DFT results

We ran DFT (r2SCAN) on LiPbBO3 (No. 143) and found that its formation energy per atom is -2.1 eV/atom.
When LiSrLa3MnO8 (No. 38) is calculated with r2SCAN+U, the formation energy per atom is -3.2 eV/atom.
When NaH2S2O7F (No. 2) is calculated with r2SCAN+rVV10, the formation energy per atom is -1.5 eV/atom.
When BaSrSnS4 (No. 40) is calculated with r2SCAN+rVV10, the formation energy per atom is -1.7 eV/atom.